Relaxed structures from a DFT study of the etch step *Ga + *AsH + HF(g) + NH3(g) → *Ga-F + *AsH-H + NH3(g) (HF splitting its H-F bond over Ga and AsH, with NH3 as the proton's relay) on GaAs(100)-(2×2), ending in As dimers with one H each

They can include metastable forms and reference structures, such as a clean host or a free molecule. Learned potentials proposed many of the starting structures, and made any amorphous part.

A slab (As40FGa32H12N), relaxed in r2SCAN+rVV10 with the first 36 atoms held:
86
Lattice="11.2952 0 0 0 11.2952 0 0 0 30" pbc="T T F"
H 3.93 3.989 6
H 10.189 4.482 6
H 9.578 9.637 6
H 4.541 10.13 6
As 6.582 0.918 7.049
As 1.889 1.906 7.049
As 0.935 6.565 7.049
As 7.537 7.554 7.049
As 3.645 3.647 7.444
As 10.473 4.824 7.444
As 9.293 9.295 7.444
As 4.826 10.472 7.444
Ga 2.819 0.202 8.573
Ga 5.653 2.621 8.573
Ga 0.199 2.83 8.589
Ga 2.625 5.642 8.589
Ga 8.466 5.85 8.573
Ga 0.005 8.269 8.573
Ga 5.847 8.477 8.589
Ga 8.273 11.289 8.589
As 9.883 1.412 9.899
As 7.059 4.236 9.864
As 4.236 7.059 9.899
As 1.412 9.883 9.864
As 4.236 1.412 10.125
As 9.883 7.059 10.125
As 1.412 4.236 10.158
As 7.059 9.883 10.158
Ga 0 0 11.434
Ga 5.648 0 11.434
Ga 2.824 2.824 11.434
Ga 8.471 2.824 11.434
Ga 0 5.648 11.434
Ga 5.648 5.648 11.434
Ga 2.824 8.471 11.434
Ga 8.471 8.471 11.434
As 4.288 4.194 12.838
As 9.828 4.282 12.842
As 9.933 9.839 12.838
As 4.186 9.924 12.838
As 1.453 1.363 12.85
As 7.02 1.462 12.853
As 7.102 7.008 12.855
As 1.37 7.108 12.852
Ga 8.49 -0.001 14.113
Ga 11.275 2.825 14.11
Ga 2.846 5.651 14.113
Ga 5.627 8.468 14.116
Ga 5.663 2.862 14.398
Ga 8.472 5.629 14.413
Ga 11.282 8.482 14.398
Ga 2.819 11.268 14.393
As 1.405 4.244 15.441
As 7.066 9.876 15.449
As 9.889 1.407 15.471
As 4.233 7.06 15.481
As 4.242 1.42 15.843
As 7.065 4.242 15.921
As 9.88 7.058 15.889
As 1.401 9.873 15.886
Ga 2.59 2.848 17.041
Ga 5.866 11.261 17.047
Ga 11.272 0.228 17.083
Ga 8.533 2.594 17.095
Ga 0.223 5.599 17.093
Ga 5.628 5.913 17.108
Ga 2.838 8.236 17.088
Ga 8.225 8.496 17.097
As 10.534 3.597 18.242
As 3.631 4.828 18.205
As 4.789 9.327 18.202
As 9.288 10.478 18.227
As 7.536 0.912 18.596
As 0.977 1.866 18.606
As 1.893 6.562 18.628
As 6.535 7.608 18.647
F 8.618 5.693 18.775
H 8.053 5.115 19.402
H 3.917 4.455 19.649
H 4.45 9.704 19.627
H 10.261 3.907 19.691
H 9.602 10.15 19.669
H 7.298 3.293 20.082
H 6.242 4.551 20.172
N 7.217 4.289 20.281
H 7.463 4.43 21.254

A slab (As40FGa32H12N), relaxed in r2SCAN+rVV10 with the first 36 atoms held:
86
Lattice="11.2952 0 0 0 11.2952 0 0 0 30" pbc="T T F"
H 3.93 3.989 6
H 10.189 4.482 6
H 9.578 9.637 6
H 4.541 10.13 6
As 6.582 0.918 7.049
As 1.889 1.906 7.049
As 0.935 6.565 7.049
As 7.537 7.554 7.049
As 3.645 3.647 7.444
As 10.473 4.824 7.444
As 9.293 9.295 7.444
As 4.826 10.472 7.444
Ga 2.819 0.202 8.573
Ga 5.653 2.621 8.573
Ga 0.199 2.83 8.589
Ga 2.625 5.642 8.589
Ga 8.466 5.85 8.573
Ga 0.005 8.269 8.573
Ga 5.847 8.477 8.589
Ga 8.273 11.289 8.589
As 9.883 1.412 9.899
As 7.059 4.236 9.864
As 4.236 7.059 9.899
As 1.412 9.883 9.864
As 4.236 1.412 10.125
As 9.883 7.059 10.125
As 1.412 4.236 10.158
As 7.059 9.883 10.158
Ga 0 0 11.434
Ga 5.648 0 11.434
Ga 2.824 2.824 11.434
Ga 8.471 2.824 11.434
Ga 0 5.648 11.434
Ga 5.648 5.648 11.434
Ga 2.824 8.471 11.434
Ga 8.471 8.471 11.434
As 4.285 4.194 12.836
As 9.833 4.278 12.838
As 9.934 9.842 12.84
As 4.185 9.925 12.84
As 1.452 1.362 12.853
As 7.019 1.46 12.852
As 7.1 7.011 12.851
As 1.371 7.109 12.855
Ga 8.497 0.008 14.118
Ga 11.27 2.818 14.116
Ga 2.852 5.656 14.117
Ga 5.62 8.462 14.116
Ga 5.655 2.856 14.392
Ga 8.465 5.618 14.395
Ga 11.294 8.495 14.401
Ga 2.82 11.27 14.399
As 1.414 4.235 15.438
As 7.063 9.877 15.437
As 9.869 1.428 15.489
As 4.251 7.045 15.492
As 4.237 1.419 15.86
As 7.055 4.24 15.896
As 9.879 7.055 15.869
As 1.411 9.882 15.905
Ga 5.87 11.25 17.049
Ga 11.264 0.247 17.087
Ga 8.487 2.62 17.121
Ga 2.591 2.863 17.068
Ga 0.241 5.613 17.064
Ga 5.639 5.871 17.136
Ga 2.856 8.226 17.09
Ga 8.221 8.492 17.074
As 10.489 3.643 18.222
As 3.642 4.826 18.228
As 4.826 9.299 18.211
As 9.292 10.462 18.208
As 7.546 0.889 18.594
As 0.933 1.91 18.622
As 1.896 6.558 18.624
As 6.564 7.57 18.648
F 7.28 4.445 19.162
H 4.5 9.67 19.64
H 9.605 10.124 19.649
H 10.188 4.008 19.658
H 3.95 4.472 19.666
H 7.41 3.991 20.057
H 7.623 2.233 20.98
N 7.625 3.2 21.299
H 8.516 3.381 21.744
H 6.898 3.307 21.996

A slab (As40FGa32H9), relaxed in r2SCAN+rVV10 with the first 36 atoms held:
82
Lattice="11.2952 0 0 0 11.2952 0 0 0 30" pbc="T T F"
H 3.93 3.989 6
H 10.189 4.482 6
H 9.578 9.637 6
H 4.541 10.13 6
As 6.582 0.918 7.049
As 1.889 1.906 7.049
As 0.935 6.565 7.049
As 7.537 7.554 7.049
As 3.645 3.647 7.444
As 10.473 4.824 7.444
As 9.293 9.295 7.444
As 4.826 10.472 7.444
Ga 2.819 0.202 8.573
Ga 5.653 2.621 8.573
Ga 0.199 2.83 8.589
Ga 2.625 5.642 8.589
Ga 8.466 5.85 8.573
Ga 0.005 8.269 8.573
Ga 5.847 8.477 8.589
Ga 8.273 11.289 8.589
As 9.883 1.412 9.899
As 7.059 4.236 9.864
As 4.236 7.059 9.899
As 1.412 9.883 9.864
As 4.236 1.412 10.125
As 9.883 7.059 10.125
As 1.412 4.236 10.158
As 7.059 9.883 10.158
Ga 0 0 11.434
Ga 5.648 0 11.434
Ga 2.824 2.824 11.434
Ga 8.471 2.824 11.434
Ga 0 5.648 11.434
Ga 5.648 5.648 11.434
Ga 2.824 8.471 11.434
Ga 8.471 8.471 11.434
As 7.039 1.441 12.843
As 4.292 4.188 12.846
As 9.849 4.271 12.845
As 1.355 7.125 12.837
As 9.932 9.843 12.834
As 4.195 9.907 12.845
As 1.444 1.395 12.856
As 7.07 7.018 12.859
Ga 2.831 5.667 14.078
Ga 8.504 11.287 14.134
Ga 0.011 2.862 14.178
Ga 5.585 8.434 14.181
Ga 5.683 2.818 14.378
Ga 8.457 5.621 14.36
Ga 11.284 8.509 14.398
Ga 2.825 11.286 14.352
As 9.909 1.411 15.493
As 1.439 4.337 15.51
As 4.129 7.033 15.548
As 7.065 9.853 15.457
As 4.292 1.363 15.827
As 9.844 7.048 15.816
As 1.423 9.931 15.843
As 7.105 4.184 15.871
Ga 2.765 2.931 16.968
Ga 5.534 5.712 17.003
Ga 0.037 0.267 17.097
Ga 8.545 2.561 17.128
Ga 0.184 5.704 17.127
Ga 2.754 8.296 17.146
Ga 8.2 8.429 17.076
Ga 5.911 11.215 17.096
F 4.154 4.297 17.548
As 10.553 3.655 18.243
As 4.819 9.226 18.236
As 9.326 10.43 18.219
As 7.582 0.871 18.644
As 1.082 1.996 18.585
As 6.481 7.406 18.595
As 1.164 7.293 18.678
H 2.102 4.572 19.628
H 10.255 3.966 19.692
H 4.536 9.56 19.683
H 9.644 10.093 19.658
As 2.765 5.908 19.932
H 1.959 6.05 21.216

A slab (As40FGa32H9), relaxed in r2SCAN+rVV10 with the first 36 atoms held:
82
Lattice="11.2952 0 0 0 11.2952 0 0 0 30" pbc="T T F"
H 3.93 3.989 6
H 10.189 4.482 6
H 9.578 9.637 6
H 4.541 10.13 6
As 6.582 0.918 7.049
As 1.889 1.906 7.049
As 0.935 6.565 7.049
As 7.537 7.554 7.049
As 3.645 3.647 7.444
As 10.473 4.824 7.444
As 9.293 9.295 7.444
As 4.826 10.472 7.444
Ga 2.819 0.202 8.573
Ga 5.653 2.621 8.573
Ga 0.199 2.83 8.589
Ga 2.625 5.642 8.589
Ga 8.466 5.85 8.573
Ga 0.005 8.269 8.573
Ga 5.847 8.477 8.589
Ga 8.273 11.289 8.589
As 9.883 1.412 9.899
As 7.059 4.236 9.864
As 4.236 7.059 9.899
As 1.412 9.883 9.864
As 4.236 1.412 10.125
As 9.883 7.059 10.125
As 1.412 4.236 10.158
As 7.059 9.883 10.158
Ga 0 0 11.434
Ga 5.648 0 11.434
Ga 2.824 2.824 11.434
Ga 8.471 2.824 11.434
Ga 0 5.648 11.434
Ga 5.648 5.648 11.434
Ga 2.824 8.471 11.434
Ga 8.471 8.471 11.434
As 7.039 1.441 12.843
As 4.293 4.188 12.846
As 9.851 4.27 12.844
As 1.355 7.125 12.837
As 9.933 9.842 12.834
As 4.195 9.906 12.845
As 1.444 1.397 12.857
As 7.066 7.019 12.859
Ga 2.83 5.666 14.078
Ga 8.505 11.287 14.132
Ga 0.013 2.864 14.183
Ga 5.581 8.433 14.186
Ga 5.683 2.816 14.377
Ga 8.457 5.621 14.353
Ga 11.285 8.509 14.399
Ga 2.825 11.286 14.351
As 9.912 1.408 15.493
As 1.444 4.34 15.516
As 7.064 9.853 15.456
As 4.124 7.028 15.556
As 4.291 1.362 15.826
As 9.841 7.046 15.809
As 1.427 9.931 15.844
As 7.111 4.181 15.863
Ga 2.771 2.933 16.973
Ga 5.539 5.702 16.996
Ga 0.041 0.268 17.099
Ga 8.548 2.56 17.125
Ga 0.185 5.714 17.127
Ga 8.207 8.433 17.07
Ga 5.912 11.218 17.093
Ga 2.753 8.294 17.159
F 4.187 4.272 17.542
As 10.554 3.659 18.238
As 4.823 9.223 18.239
As 9.328 10.432 18.219
As 7.584 0.871 18.643
As 1.083 1.998 18.587
As 6.491 7.404 18.586
As 1.103 7.353 18.667
H 3.805 6.141 19.413
H 2.219 4.652 19.534
H 10.25 3.965 19.687
H 4.546 9.554 19.688
H 9.641 10.092 19.658
As 2.502 5.998 20.187

A slab (As40FGa32H9), relaxed in r2SCAN+rVV10 with the first 36 atoms held:
82
Lattice="11.2952 0 0 0 11.2952 0 0 0 30" pbc="T T F"
H 3.93 3.989 6
H 10.189 4.482 6
H 9.578 9.637 6
H 4.541 10.13 6
As 6.582 0.918 7.049
As 1.889 1.906 7.049
As 0.935 6.565 7.049
As 7.537 7.554 7.049
As 3.645 3.647 7.444
As 10.473 4.824 7.444
As 9.293 9.295 7.444
As 4.826 10.472 7.444
Ga 2.819 0.202 8.573
Ga 5.653 2.621 8.573
Ga 0.199 2.83 8.589
Ga 2.625 5.642 8.589
Ga 8.466 5.85 8.573
Ga 0.005 8.269 8.573
Ga 5.847 8.477 8.589
Ga 8.273 11.289 8.589
As 9.883 1.412 9.899
As 7.059 4.236 9.864
As 4.236 7.059 9.899
As 1.412 9.883 9.864
As 4.236 1.412 10.125
As 9.883 7.059 10.125
As 1.412 4.236 10.158
As 7.059 9.883 10.158
Ga 0 0 11.434
Ga 5.648 0 11.434
Ga 2.824 2.824 11.434
Ga 8.471 2.824 11.434
Ga 0 5.648 11.434
Ga 5.648 5.648 11.434
Ga 2.824 8.471 11.434
Ga 8.471 8.471 11.434
As 7.039 1.441 12.843
As 4.293 4.188 12.845
As 9.848 4.271 12.845
As 1.355 7.125 12.837
As 9.932 9.843 12.834
As 4.196 9.906 12.845
As 1.444 1.395 12.856
As 7.071 7.018 12.86
Ga 2.831 5.667 14.078
Ga 8.503 11.287 14.133
Ga 0.009 2.862 14.176
Ga 5.586 8.432 14.182
Ga 5.683 2.819 14.377
Ga 8.458 5.622 14.363
Ga 11.284 8.508 14.399
Ga 2.825 11.286 14.35
As 9.908 1.411 15.492
As 1.439 4.336 15.507
As 4.128 7.033 15.549
As 7.066 9.852 15.457
As 4.292 1.362 15.825
As 9.847 7.047 15.821
As 1.422 9.934 15.841
As 7.103 4.185 15.872
Ga 2.761 2.925 16.964
Ga 5.53 5.711 17.008
Ga 0.036 0.269 17.097
Ga 8.544 2.562 17.126
Ga 0.19 5.702 17.13
Ga 2.752 8.301 17.145
Ga 8.201 8.43 17.077
Ga 5.911 11.215 17.095
F 4.15 4.293 17.545
As 10.551 3.655 18.241
As 4.818 9.226 18.236
As 9.326 10.432 18.219
As 7.582 0.872 18.643
As 1.081 1.995 18.586
As 6.483 7.407 18.597
As 1.174 7.289 18.684
H 10.252 3.963 19.691
H 2.076 4.598 19.737
H 4.536 9.562 19.683
H 9.642 10.098 19.658
As 2.815 5.919 19.906
H 2.121 6.179 21.235

A slab (As40FGa32H9), relaxed in r2SCAN+rVV10 with the first 36 atoms held:
82
Lattice="11.2952 0 0 0 11.2952 0 0 0 30" pbc="T T F"
H 3.93 3.989 6
H 10.189 4.482 6
H 9.578 9.637 6
H 4.541 10.13 6
As 6.582 0.918 7.049
As 1.889 1.906 7.049
As 0.935 6.565 7.049
As 7.537 7.554 7.049
As 3.645 3.647 7.444
As 10.473 4.824 7.444
As 9.293 9.295 7.444
As 4.826 10.472 7.444
Ga 2.819 0.202 8.573
Ga 5.653 2.621 8.573
Ga 0.199 2.83 8.589
Ga 2.625 5.642 8.589
Ga 8.466 5.85 8.573
Ga 0.005 8.269 8.573
Ga 5.847 8.477 8.589
Ga 8.273 11.289 8.589
As 9.883 1.412 9.899
As 7.059 4.236 9.864
As 4.236 7.059 9.899
As 1.412 9.883 9.864
As 4.236 1.412 10.125
As 9.883 7.059 10.125
As 1.412 4.236 10.158
As 7.059 9.883 10.158
Ga 0 0 11.434
Ga 5.648 0 11.434
Ga 2.824 2.824 11.434
Ga 8.471 2.824 11.434
Ga 0 5.648 11.434
Ga 5.648 5.648 11.434
Ga 2.824 8.471 11.434
Ga 8.471 8.471 11.434
As 7.038 1.441 12.843
As 4.292 4.188 12.846
As 9.851 4.269 12.844
As 1.355 7.125 12.837
As 9.932 9.843 12.834
As 4.193 9.909 12.845
As 1.445 1.393 12.858
As 7.068 7.019 12.858
Ga 2.828 5.665 14.079
Ga 8.504 11.288 14.133
Ga 0.013 2.861 14.179
Ga 5.583 8.436 14.179
Ga 5.68 2.816 14.377
Ga 8.456 5.621 14.354
Ga 11.287 8.511 14.399
Ga 2.823 11.285 14.36
As 9.912 1.407 15.493
As 1.438 4.337 15.512
As 4.129 7.033 15.547
As 7.062 9.856 15.454
As 4.287 1.368 15.833
As 9.839 7.05 15.806
As 7.11 4.18 15.864
As 1.425 9.925 15.855
Ga 2.764 2.941 16.982
Ga 5.546 5.712 16.989
Ga 0.045 0.276 17.104
Ga 8.55 2.56 17.127
Ga 0.176 5.713 17.117
Ga 8.209 8.439 17.067
Ga 5.911 11.22 17.093
Ga 2.765 8.289 17.16
F 4.162 4.307 17.548
As 10.549 3.66 18.238
As 4.827 9.225 18.241
As 9.329 10.435 18.217
As 7.583 0.872 18.643
As 1.08 2.006 18.596
As 6.495 7.406 18.583
As 1.166 7.284 18.681
H 3.889 6.319 19.615
H 10.24 3.972 19.685
H 4.548 9.551 19.69
H 9.638 10.09 19.656
As 2.547 5.674 19.93
H 2.423 6.485 21.212

A slab (As40FGa32H9), relaxed in r2SCAN+rVV10 with the first 36 atoms held:
82
Lattice="11.2952 0 0 0 11.2952 0 0 0 30" pbc="T T F"
H 3.93 3.989 6
H 10.189 4.482 6
H 9.578 9.637 6
H 4.541 10.13 6
As 6.582 0.918 7.049
As 1.889 1.906 7.049
As 0.935 6.565 7.049
As 7.537 7.554 7.049
As 3.645 3.647 7.444
As 10.473 4.824 7.444
As 9.293 9.295 7.444
As 4.826 10.472 7.444
Ga 2.819 0.202 8.573
Ga 5.653 2.621 8.573
Ga 0.199 2.83 8.589
Ga 2.625 5.642 8.589
Ga 8.466 5.85 8.573
Ga 0.005 8.269 8.573
Ga 5.847 8.477 8.589
Ga 8.273 11.289 8.589
As 9.883 1.412 9.899
As 7.059 4.236 9.864
As 4.236 7.059 9.899
As 1.412 9.883 9.864
As 4.236 1.412 10.125
As 9.883 7.059 10.125
As 1.412 4.236 10.158
As 7.059 9.883 10.158
Ga 0 0 11.434
Ga 5.648 0 11.434
Ga 2.824 2.824 11.434
Ga 8.471 2.824 11.434
Ga 0 5.648 11.434
Ga 5.648 5.648 11.434
Ga 2.824 8.471 11.434
Ga 8.471 8.471 11.434
As 7.039 1.44 12.843
As 4.292 4.187 12.846
As 9.852 4.269 12.844
As 1.355 7.125 12.837
As 9.933 9.842 12.834
As 4.194 9.907 12.845
As 1.444 1.397 12.858
As 7.067 7.019 12.858
Ga 2.83 5.667 14.078
Ga 8.505 11.287 14.133
Ga 0.014 2.866 14.185
Ga 5.582 8.434 14.184
Ga 5.684 2.817 14.377
Ga 8.456 5.62 14.352
Ga 11.285 8.509 14.4
Ga 2.824 11.285 14.353
As 9.912 1.408 15.493
As 1.443 4.344 15.52
As 7.064 9.854 15.456
As 4.128 7.028 15.552
As 4.291 1.363 15.826
As 9.838 7.046 15.807
As 1.428 9.927 15.846
As 7.112 4.181 15.863
Ga 2.769 2.933 16.972
Ga 5.539 5.701 16.996
Ga 0.041 0.266 17.098
Ga 8.547 2.558 17.125
Ga 0.177 5.717 17.129
Ga 8.205 8.432 17.071
Ga 5.91 11.217 17.094
Ga 2.755 8.285 17.157
F 4.194 4.277 17.541
As 10.552 3.657 18.239
As 4.821 9.221 18.238
As 9.328 10.43 18.218
As 7.583 0.87 18.643
As 1.082 1.996 18.587
As 6.488 7.402 18.587
As 1.101 7.354 18.667
H 2.37 4.664 19.37
H 3.797 6.293 19.597
H 10.247 3.962 19.688
H 4.543 9.552 19.687
H 9.641 10.091 19.657
As 2.438 5.943 20.19

A slab (As40FGa32H9), relaxed in r2SCAN+rVV10 with the first 36 atoms held:
82
Lattice="11.2952 0 0 0 11.2952 0 0 0 30" pbc="T T F"
H 3.93 3.989 6
H 10.189 4.482 6
H 9.578 9.637 6
H 4.541 10.13 6
As 6.582 0.918 7.049
As 1.889 1.906 7.049
As 0.935 6.565 7.049
As 7.537 7.554 7.049
As 3.645 3.647 7.444
As 10.473 4.824 7.444
As 9.293 9.295 7.444
As 4.826 10.472 7.444
Ga 2.819 0.202 8.573
Ga 5.653 2.621 8.573
Ga 0.199 2.83 8.589
Ga 2.625 5.642 8.589
Ga 8.466 5.85 8.573
Ga 0.005 8.269 8.573
Ga 5.847 8.477 8.589
Ga 8.273 11.289 8.589
As 9.883 1.412 9.899
As 7.059 4.236 9.864
As 4.236 7.059 9.899
As 1.412 9.883 9.864
As 4.236 1.412 10.125
As 9.883 7.059 10.125
As 1.412 4.236 10.158
As 7.059 9.883 10.158
Ga 0 0 11.434
Ga 5.648 0 11.434
Ga 2.824 2.824 11.434
Ga 8.471 2.824 11.434
Ga 0 5.648 11.434
Ga 5.648 5.648 11.434
Ga 2.824 8.471 11.434
Ga 8.471 8.471 11.434
As 7.038 1.441 12.843
As 4.292 4.188 12.846
As 9.852 4.269 12.844
As 1.355 7.125 12.837
As 9.932 9.843 12.834
As 4.193 9.909 12.845
As 1.445 1.393 12.858
As 7.068 7.019 12.857
Ga 2.829 5.665 14.078
Ga 8.504 11.289 14.133
Ga 0.013 2.861 14.18
Ga 5.583 8.436 14.179
Ga 5.68 2.816 14.378
Ga 8.456 5.62 14.352
Ga 11.286 8.511 14.399
Ga 2.823 11.284 14.36
As 9.913 1.407 15.493
As 1.438 4.339 15.512
As 4.13 7.033 15.546
As 7.061 9.857 15.455
As 4.286 1.369 15.833
As 9.837 7.05 15.805
As 7.112 4.18 15.864
As 1.425 9.924 15.855
Ga 2.763 2.942 16.983
Ga 5.548 5.712 16.987
Ga 0.045 0.275 17.104
Ga 8.551 2.56 17.127
Ga 0.174 5.716 17.116
Ga 8.207 8.439 17.068
Ga 5.91 11.22 17.094
Ga 2.766 8.287 17.16
F 4.166 4.309 17.545
As 10.55 3.661 18.238
As 4.826 9.224 18.241
As 9.329 10.434 18.218
As 7.583 0.872 18.643
As 1.08 2.005 18.596
As 6.494 7.406 18.584
As 1.166 7.283 18.682
H 10.243 3.973 19.685
H 3.874 6.348 19.665
H 4.547 9.551 19.69
H 9.636 10.09 19.657
As 2.542 5.655 19.916
H 2.355 6.412 21.224
